A Cl atom (in Cl4Si2; bonded to Si; Cl-Si 2.03 Å; one of 2 alike) of reacted Si2Cl6 (split into Cl4Si2 (on O and Zr) and 2 × Cl (on Zr)) on pristine monoclinic ZrO2(-111) (coverage 0.75 per nm²) was studied in r2SCAN ΔSCF on r2SCAN+rVV10 geometries (remark: not checked against measurements; other products may be lower), where its Cl 2p3/2 core-level shift with respect to Si-bound Cl in gaseous Si2Cl6 equals -1.03 eV, its initial-state contribution to the Cl 2p3/2 core-level shift relative to Cl bonded to Si in gas-phase Si2Cl6 equals -0.13 eV and its final-state contribution to the Cl 2p3/2 core-level shift relative to Cl bonded to Si in gas-phase Si2Cl6 equals -0.90 eV.
wurtzite GaN with Sc on 16.7% of the cation sites ((0001) film at 0% biaxial strain, one quasi-random Ga40Sc8N48 cell, uniform polarization reversal through the layered hexagonal structure) was studied in LDA (remark: the same calculation in r2SCAN+rVV10 missed its lab check; real films switch at far lower fields), where its theoretical intrinsic coercivity from the steepest slope of the polarization-reversal path, forward equals 34.9 MV/cm and its intrinsic coercive field from max. dE/dP along the path, backward switching equals 35.2 MV/cm.
Within RPBE + dilute-defect thermodynamics, calcium disilicide (space group R-3m, No. 166) (0.2 at.% excess Ca) (remark: the same calculation in r2SCAN missed its lab check on diffusion in compounds; a lower path may exist; may not be converged with the cell's size) is found to have a total effective activation energy Q_c for diffusion parallel to the c axis by the Ca antisite/vacancy defect pair at 300 °C, sum of formation and migration terms of 3.33 eV.
An O atom (bonded to 3 Hf at 2.01 to 2.13 Å; 0.1 Å from the defect's centre; 4.3 Å into the amorphous HfO2 from the interface) at an O vacancy (charge +2; 4.2 Å into the amorphous HfO2 from the interface) in a stack of HfO2 film on the Si(001) substrate was studied in HSE06 ΔSCF (remark: atoms' shifts narrowly missed their lab check; one small model of the interface; includes a wider rearrangement of the stack; atoms move off their sites; the defect has rebonded away from its first site; not converged with the cell's size), where its oxygen 1s binding energy minus its average over the interior of the amorphous HfO2 lacking the defect equals 0.87 eV.